Relaxed structures from a DFT study of the ligand transfer F* + SiHCl(CH3)2 → H* + SiFCl(CH3)2, which hands H to a top Mg atom (originally bonded to 5 F) on MgF2(110)

They can include metastable forms and reference structures, such as a clean host or a free molecule. Learned potentials proposed many of the starting structures, and made any amorphous part.

A slab (C2ClF96H7Mg48Si), relaxed in r2SCAN+rVV10 with the first 40 atoms held:
155
Lattice="13.0206 0 0 6.5103 12.1487 0 0 0 25" pbc="T T F"
F 0.002 -0.001 6
F 6.512 -0.001 6
F 6.512 3.036 6
F 13.023 3.036 6
F 6.512 6.074 6
F 13.022 6.073 6
F 6.512 9.111 6
F 13.022 9.111 6
Mg 6.51 1.518 7.135
Mg 13.02 1.518 7.135
Mg 6.51 4.555 7.135
Mg 13.02 4.555 7.135
Mg 6.51 7.592 7.135
Mg 13.02 7.592 7.135
Mg 6.51 10.629 7.135
Mg 13.02 10.629 7.135
F 2.028 1.517 7.167
F 4.482 1.518 7.162
F 8.538 1.517 7.167
F 10.992 1.518 7.162
F 4.481 4.555 7.162
F 8.538 4.554 7.167
F 10.992 4.554 7.162
F 15.048 4.555 7.167
F 4.481 7.592 7.162
F 8.538 7.591 7.167
F 10.992 7.591 7.162
F 15.048 7.592 7.167
F 8.538 10.629 7.167
F 10.992 10.629 7.162
F 15.048 10.629 7.167
F 17.503 10.629 7.162
Mg 3.255 -0.001 7.346
Mg 9.765 -0.001 7.346
Mg 3.255 3.036 7.346
Mg 9.765 3.036 7.346
Mg 3.255 6.074 7.346
Mg 9.765 6.073 7.346
Mg 9.765 9.11 7.346
Mg 16.275 9.111 7.346
F 6.508 3.036 8.55
F 6.508 -0.001 8.551
F 13.019 0 8.551
F 13.019 3.036 8.55
F 6.508 6.073 8.55
F 13.019 6.073 8.55
F 6.509 9.11 8.551
F 13.019 9.11 8.551
F 3.256 0.003 9.267
F 9.767 -0.001 9.258
F 3.256 3.026 9.263
F 9.766 3.036 9.258
F 3.257 6.073 9.255
F 9.767 6.072 9.257
F 9.767 9.116 9.259
F 16.277 9.112 9.257
F 1.294 1.518 10.548
F 5.216 1.518 10.55
F 7.811 1.519 10.529
Mg 9.765 1.518 10.529
F 11.72 1.519 10.531
Mg 6.511 3.037 10.531
Mg 13.02 3.037 10.531
Mg 3.256 4.552 10.528
F 5.215 4.557 10.535
F 7.811 4.557 10.528
Mg 9.766 4.555 10.528
F 11.72 4.556 10.53
F 14.317 4.556 10.534
Mg 6.511 6.074 10.533
Mg 13.02 6.074 10.533
F 5.212 7.591 10.533
F 7.809 7.59 10.531
Mg 9.765 7.591 10.524
F 11.723 7.59 10.533
F 14.32 7.592 10.532
Mg 16.276 7.594 10.526
Mg 6.511 9.11 10.534
Mg 13.02 9.11 10.535
F 7.806 10.628 10.538
Mg 9.766 10.635 10.549
F 11.725 10.628 10.54
F 14.322 10.627 10.528
Mg 16.276 10.63 10.531
F 18.23 10.627 10.529
Mg 6.51 12.146 10.532
Mg 13.021 12.146 10.532
Mg 3.255 1.512 10.568
F 9.765 0.001 11.807
F 9.765 3.037 11.806
F 3.255 3.057 11.808
F 9.765 6.07 11.806
F 16.276 6.081 11.795
F 9.765 9.094 11.797
F 16.276 9.112 11.807
F 9.766 12.134 11.834
F 6.546 3.049 12.517
F 12.986 3.049 12.517
F 6.519 6.075 12.521
F 13.013 6.075 12.521
F 6.498 9.103 12.52
F 13.035 9.104 12.52
F 13.057 12.14 12.514
F 19.495 12.14 12.513
Mg 9.766 0 13.717
Mg 3.256 3.034 13.731
Mg 9.766 3.038 13.713
Mg 3.255 6.075 13.7
Mg 9.766 6.072 13.716
Mg 9.766 9.108 13.703
Mg 16.275 9.112 13.717
Mg 3.255 -0.001 13.788
F 2.005 1.527 13.797
F 4.506 1.527 13.799
Mg 6.507 1.517 13.899
F 8.539 1.522 13.915
F 10.992 1.523 13.915
Mg 13.025 1.517 13.9
F 4.489 4.57 13.882
Mg 6.507 4.555 13.927
F 8.538 4.552 13.921
F 10.993 4.552 13.921
Mg 13.025 4.554 13.928
F 15.043 4.57 13.882
F 4.482 7.592 13.908
Mg 6.511 7.594 13.934
F 8.538 7.587 13.909
F 10.994 7.587 13.909
Mg 13.022 7.593 13.934
F 15.05 7.591 13.907
Mg 6.515 10.631 13.932
F 8.526 10.603 13.859
F 11.005 10.603 13.861
Mg 13.017 10.631 13.934
F 15.05 10.632 13.916
F 17.502 10.631 13.915
F 6.503 0.015 15.068
F 13.026 0.014 15.066
F 6.479 3.026 15.074
F 13.053 3.026 15.075
F 6.511 6.071 15.075
F 13.021 6.07 15.075
F 6.504 9.112 15.076
F 13.03 9.111 15.076
H 3.259 2.879 15.829
Cl 3.241 0.037 16.386
Si 3.264 2.031 17.059
H 5.689 2.128 17.255
H 13.865 2.18 17.291
C 4.857 2.282 17.945
C 1.689 2.31 17.97
H 4.917 3.301 18.332
H 14.679 3.328 18.365
H 1.592 1.611 18.803
H 4.95 1.586 18.78

A slab (C2ClF96H7Mg48Si), relaxed in r2SCAN+rVV10 with the first 40 atoms held:
155
Lattice="13.0206 0 0 6.5103 12.1487 0 0 0 25" pbc="T T F"
F 0.002 -0.001 6
F 6.512 -0.001 6
F 6.512 3.036 6
F 13.023 3.036 6
F 6.512 6.074 6
F 13.022 6.073 6
F 6.512 9.111 6
F 13.022 9.111 6
Mg 6.51 1.518 7.135
Mg 13.02 1.518 7.135
Mg 6.51 4.555 7.135
Mg 13.02 4.555 7.135
Mg 6.51 7.592 7.135
Mg 13.02 7.592 7.135
Mg 6.51 10.629 7.135
Mg 13.02 10.629 7.135
F 2.028 1.517 7.167
F 4.482 1.518 7.162
F 8.538 1.517 7.167
F 10.992 1.518 7.162
F 4.481 4.555 7.162
F 8.538 4.554 7.167
F 10.992 4.554 7.162
F 15.048 4.555 7.167
F 4.481 7.592 7.162
F 8.538 7.591 7.167
F 10.992 7.591 7.162
F 15.048 7.592 7.167
F 8.538 10.629 7.167
F 10.992 10.629 7.162
F 15.048 10.629 7.167
F 17.503 10.629 7.162
Mg 3.255 -0.001 7.346
Mg 9.765 -0.001 7.346
Mg 3.255 3.036 7.346
Mg 9.765 3.036 7.346
Mg 3.255 6.074 7.346
Mg 9.765 6.073 7.346
Mg 9.765 9.11 7.346
Mg 16.275 9.111 7.346
F 6.508 3.036 8.55
F 13.018 3.036 8.55
F 6.508 0 8.551
F 13.019 0 8.55
F 6.508 6.074 8.55
F 13.019 6.074 8.55
F 6.508 9.11 8.551
F 13.018 9.11 8.551
F 3.257 0.002 9.267
F 9.767 -0.001 9.258
F 3.257 3.026 9.262
F 9.767 3.037 9.258
F 3.257 6.073 9.255
F 9.767 6.073 9.257
F 9.767 9.116 9.259
F 16.278 9.112 9.257
F 1.295 1.518 10.546
F 5.217 1.518 10.55
F 7.811 1.519 10.528
Mg 9.766 1.518 10.529
F 11.721 1.519 10.531
Mg 6.511 3.037 10.53
Mg 13.02 3.037 10.53
Mg 3.256 4.552 10.526
F 5.215 4.557 10.536
F 7.811 4.557 10.528
Mg 9.766 4.555 10.528
F 11.721 4.557 10.531
F 14.317 4.557 10.533
Mg 6.511 6.074 10.534
Mg 13.021 6.074 10.534
F 5.212 7.592 10.535
F 7.809 7.59 10.531
Mg 9.766 7.591 10.524
F 11.723 7.59 10.535
F 14.32 7.592 10.531
Mg 16.276 7.594 10.525
Mg 6.511 9.11 10.535
Mg 13.021 9.11 10.536
F 7.806 10.627 10.537
Mg 9.766 10.634 10.549
F 11.725 10.627 10.541
F 14.322 10.627 10.527
Mg 16.276 10.63 10.53
F 18.23 10.627 10.53
Mg 6.51 12.146 10.532
Mg 13.022 12.146 10.532
Mg 3.256 1.511 10.567
F 9.765 0.001 11.807
F 9.765 3.038 11.805
F 3.255 3.057 11.804
F 9.765 6.07 11.807
F 16.275 6.081 11.794
F 9.765 9.094 11.798
F 16.275 9.112 11.807
F 9.764 12.133 11.835
F 6.549 3.049 12.515
F 12.988 3.049 12.516
F 6.523 6.076 12.522
F 13.015 6.076 12.522
F 6.499 9.103 12.522
F 13.036 9.103 12.522
F 13.061 12.139 12.514
F 19.496 12.139 12.513
Mg 9.767 0 13.717
Mg 3.258 3.035 13.726
Mg 9.767 3.037 13.713
Mg 3.256 6.075 13.699
Mg 9.767 6.072 13.717
Mg 9.767 9.108 13.705
Mg 16.277 9.112 13.717
Mg 3.256 0 13.791
F 2.006 1.529 13.795
F 4.508 1.526 13.791
Mg 6.508 1.517 13.896
F 8.541 1.522 13.915
F 10.993 1.522 13.912
Mg 13.025 1.517 13.898
F 4.491 4.571 13.873
Mg 6.507 4.554 13.927
F 8.539 4.552 13.923
F 10.995 4.552 13.921
Mg 13.027 4.554 13.928
F 15.044 4.57 13.879
F 4.483 7.592 13.906
Mg 6.511 7.592 13.937
F 8.539 7.587 13.913
F 10.995 7.587 13.91
Mg 13.023 7.592 13.937
F 15.051 7.592 13.909
Mg 6.515 10.63 13.934
F 8.527 10.604 13.867
F 11.005 10.605 13.865
Mg 13.017 10.631 13.935
F 15.051 10.631 13.918
F 17.503 10.631 13.914
F 6.503 0.016 15.067
F 13.026 0.015 15.066
F 6.479 3.025 15.072
F 13.051 3.025 15.073
F 6.505 6.068 15.078
F 13.027 6.068 15.079
F 6.503 9.111 15.078
F 13.027 9.111 15.078
H 3.281 2.908 15.8
Cl 3.245 0.075 16.396
Si 3.272 2.079 17.042
H 5.696 2.128 17.263
H 13.872 2.211 17.263
C 4.861 2.346 17.931
C 1.693 2.392 17.933
H 4.943 3.388 18.247
H 14.67 3.434 18.258
H 1.602 1.749 18.81
H 4.928 1.707 18.813

A slab (C2ClF96H7Mg48Si), relaxed in r2SCAN+rVV10 with the first 40 atoms held:
155
Lattice="13.0206 0 0 6.5103 12.1487 0 0 0 25" pbc="T T F"
F 0.002 -0.001 6
F 6.512 -0.001 6
F 6.512 3.036 6
F 13.023 3.036 6
F 6.512 6.074 6
F 13.022 6.073 6
F 6.512 9.111 6
F 13.022 9.111 6
Mg 6.51 1.518 7.135
Mg 13.02 1.518 7.135
Mg 6.51 4.555 7.135
Mg 13.02 4.555 7.135
Mg 6.51 7.592 7.135
Mg 13.02 7.592 7.135
Mg 6.51 10.629 7.135
Mg 13.02 10.629 7.135
F 2.028 1.517 7.167
F 4.482 1.518 7.162
F 8.538 1.517 7.167
F 10.992 1.518 7.162
F 4.481 4.555 7.162
F 8.538 4.554 7.167
F 10.992 4.554 7.162
F 15.048 4.555 7.167
F 4.481 7.592 7.162
F 8.538 7.591 7.167
F 10.992 7.591 7.162
F 15.048 7.592 7.167
F 8.538 10.629 7.167
F 10.992 10.629 7.162
F 15.048 10.629 7.167
F 17.503 10.629 7.162
Mg 3.255 -0.001 7.346
Mg 9.765 -0.001 7.346
Mg 3.255 3.036 7.346
Mg 9.765 3.036 7.346
Mg 3.255 6.074 7.346
Mg 9.765 6.073 7.346
Mg 9.765 9.11 7.346
Mg 16.275 9.111 7.346
F 13.019 3.037 8.549
F 13.019 6.073 8.549
F 13.019 9.11 8.55
F -0.002 -0.001 8.55
F 6.508 3.037 8.551
F 6.508 6.074 8.55
F 6.508 9.111 8.55
F 13.018 12.147 8.55
F 3.256 0.002 9.259
F 9.767 0.001 9.258
F 3.255 3.04 9.265
F 9.768 3.037 9.259
F 3.256 6.066 9.263
F 9.768 6.073 9.259
F 9.767 9.109 9.258
F 16.277 9.109 9.257
F 1.296 1.516 10.536
Mg 3.256 1.52 10.543
F 5.214 1.516 10.538
F 7.812 1.516 10.527
Mg 9.766 1.519 10.532
F 11.721 1.516 10.531
Mg 6.512 3.035 10.532
Mg 13.021 3.035 10.528
F 5.216 4.555 10.547
F 7.812 4.555 10.527
Mg 9.766 4.555 10.53
F 11.721 4.555 10.531
F 14.316 4.555 10.545
Mg 6.512 6.074 10.531
Mg 13.02 6.075 10.528
F 5.215 7.594 10.537
F 7.811 7.594 10.528
Mg 9.766 7.592 10.53
F 11.721 7.593 10.53
F 14.317 7.593 10.533
Mg 16.276 7.59 10.533
Mg 6.511 9.111 10.533
Mg 13.021 9.111 10.532
F 7.809 10.628 10.531
Mg 9.766 10.627 10.528
F 11.722 10.627 10.534
F 14.32 10.629 10.531
Mg 16.276 10.631 10.527
F 18.232 10.629 10.533
Mg 6.51 12.147 10.533
Mg 13.021 12.147 10.534
Mg 3.256 4.552 10.562
F 9.768 0.002 11.808
F 3.253 3.023 11.825
F 9.766 3.039 11.81
F 9.766 6.073 11.809
F 16.274 6.089 11.814
F 9.765 9.106 11.81
F 16.275 9.12 11.798
F 9.765 12.134 11.801
F 6.544 3.029 12.512
F 12.992 3.03 12.512
F 6.545 6.082 12.515
F 12.99 6.082 12.514
F 6.522 9.116 12.519
F 13.014 9.11 12.519
F 13.031 12.141 12.519
F 19.521 12.143 12.52
Mg 9.766 0.003 13.719
Mg 9.761 3.038 13.72
Mg 3.262 6.076 13.74
Mg 9.764 6.073 13.718
Mg 9.767 9.107 13.721
Mg 16.277 9.116 13.705
Mg 9.768 12.143 13.709
Mg 3.26 3.032 13.765
F 4.5 4.559 13.81
F 15.034 4.56 13.819
F 2.02 1.497 13.871
F 4.492 1.494 13.872
Mg 6.507 1.516 13.934
F 8.54 1.52 13.914
F 10.994 1.525 13.916
Mg 13.026 1.517 13.924
Mg 6.506 4.553 13.911
F 8.538 4.56 13.92
F 10.995 4.557 13.917
Mg 13.025 4.555 13.889
F 4.489 7.61 13.873
Mg 6.508 7.595 13.924
F 8.539 7.588 13.92
F 10.995 7.584 13.921
Mg 13.025 7.591 13.925
F 15.045 7.606 13.876
Mg 6.511 10.631 13.937
F 8.539 10.624 13.909
F 10.995 10.621 13.907
Mg 13.023 10.626 13.934
F 15.051 10.631 13.903
F 17.504 10.634 13.906
F 13.02 0.005 15.075
F 6.485 3.044 15.06
F 13.049 3.05 15.06
F 6.455 6.07 15.065
F 13.076 6.058 15.067
F 6.508 9.108 15.072
F 13.026 9.102 15.072
F 13.031 12.143 15.071
H 3.224 3.076 15.841
H 15.373 6.052 15.943
H 4.198 5.93 15.977
C 3.25 5.754 16.5
Si 3.094 3.979 17.038
H 13.692 3.856 17.228
H 16.297 6.399 17.382
C 14.525 3.608 17.889
H 1.433 2.55 18.143
Cl 4.704 3.494 18.205
H 14.444 4.191 18.809

A slab (F95HMg48), relaxed in r2SCAN+rVV10 with the first 40 atoms held:
144
Lattice="13.0206 0 0 6.5103 12.1487 0 0 0 25" pbc="T T F"
F 0.002 -0.001 6
F 6.512 -0.001 6
F 6.512 3.036 6
F 13.023 3.036 6
F 6.512 6.074 6
F 13.022 6.073 6
F 6.512 9.111 6
F 13.022 9.111 6
Mg 6.51 1.518 7.135
Mg 13.02 1.518 7.135
Mg 6.51 4.555 7.135
Mg 13.02 4.555 7.135
Mg 6.51 7.592 7.135
Mg 13.02 7.592 7.135
Mg 6.51 10.629 7.135
Mg 13.02 10.629 7.135
F 2.028 1.517 7.167
F 4.482 1.518 7.162
F 8.538 1.517 7.167
F 10.992 1.518 7.162
F 4.481 4.555 7.162
F 8.538 4.554 7.167
F 10.992 4.554 7.162
F 15.048 4.555 7.167
F 4.481 7.592 7.162
F 8.538 7.591 7.167
F 10.992 7.591 7.162
F 15.048 7.592 7.167
F 8.538 10.629 7.167
F 10.992 10.629 7.162
F 15.048 10.629 7.167
F 17.503 10.629 7.162
Mg 3.255 -0.001 7.346
Mg 9.765 -0.001 7.346
Mg 3.255 3.036 7.346
Mg 9.765 3.036 7.346
Mg 3.255 6.074 7.346
Mg 9.765 6.073 7.346
Mg 9.765 9.11 7.346
Mg 16.275 9.111 7.346
F 6.508 3.036 8.548
F -0.001 -0.001 8.551
F 6.508 -0.001 8.552
F 13.019 3.036 8.551
F 6.508 6.074 8.552
F 13.019 6.074 8.551
F 6.508 9.11 8.551
F 13.018 9.111 8.551
F 3.257 3.036 9.258
F 9.77 3.036 9.258
F 3.257 6.074 9.259
F 9.769 6.074 9.259
F 9.768 9.111 9.259
F 16.279 9.111 9.259
F 9.767 12.147 9.259
F 16.28 12.147 9.259
Mg 6.512 0.001 10.538
F 1.3 1.517 10.532
Mg 3.256 1.517 10.532
F 5.212 1.518 10.533
F 7.811 1.519 10.529
Mg 9.767 1.518 10.532
F 11.724 1.517 10.537
Mg 6.511 3.036 10.528
Mg 13.022 3.036 10.534
Mg 3.256 4.555 10.532
F 5.212 4.554 10.533
F 7.811 4.554 10.528
Mg 9.767 4.555 10.532
F 11.724 4.555 10.537
F 14.32 4.555 10.532
Mg 6.512 6.072 10.538
Mg 13.022 6.074 10.534
F 5.213 7.59 10.538
F 7.81 7.591 10.533
Mg 9.767 7.592 10.533
F 11.723 7.593 10.537
F 14.321 7.593 10.532
Mg 16.277 7.592 10.533
Mg 6.511 9.109 10.535
Mg 13.022 9.112 10.535
F 7.81 10.628 10.532
Mg 9.767 10.629 10.533
F 11.723 10.631 10.538
F 14.321 10.63 10.533
Mg 16.277 10.629 10.533
F 18.233 10.628 10.537
Mg 6.512 12.147 10.535
F 3.253 -0.001 11.808
F 9.765 -0.001 11.807
F 3.255 3.036 11.806
F 9.768 3.036 11.807
F 9.765 6.073 11.807
F 16.274 6.073 11.808
F 9.767 9.11 11.808
F 16.277 9.111 11.808
F 6.517 0.009 12.522
F 6.514 3.036 12.511
F 13.026 3.036 12.518
F 6.517 6.064 12.522
F 13.026 6.076 12.518
F 6.514 9.106 12.518
F 13.024 9.115 12.518
F 6.516 12.145 12.518
Mg 3.253 3.036 13.718
Mg 9.775 3.036 13.718
Mg 3.254 6.074 13.72
Mg 9.768 6.074 13.719
Mg 9.769 9.11 13.72
Mg 16.279 9.111 13.721
Mg 9.765 12.147 13.72
Mg 16.278 12.147 13.719
F 2.028 1.517 13.905
F 4.481 1.517 13.903
Mg 6.513 1.545 13.947
F 8.546 1.52 13.907
F 10.998 1.515 13.898
Mg 13.023 1.516 13.934
Mg 6.513 4.528 13.947
F 4.48 4.555 13.902
F 8.546 4.553 13.909
F 10.998 4.557 13.898
Mg 13.023 4.557 13.933
F 15.049 4.555 13.904
F 4.484 7.59 13.902
Mg 6.513 7.581 13.934
F 8.541 7.591 13.906
F 10.996 7.592 13.901
Mg 13.023 7.597 13.934
F 15.051 7.595 13.905
Mg 6.513 10.624 13.934
F 8.54 10.627 13.904
F 10.995 10.631 13.902
Mg 13.023 10.641 13.934
F 15.052 10.63 13.906
F 17.506 10.629 13.9
F 6.517 0.013 15.071
H 6.509 3.036 15.057
F 13.015 3.036 15.068
F 6.513 6.06 15.071
F 13.024 6.077 15.068
F 6.509 9.103 15.067
F 13.02 9.119 15.068
F 6.514 12.144 15.068
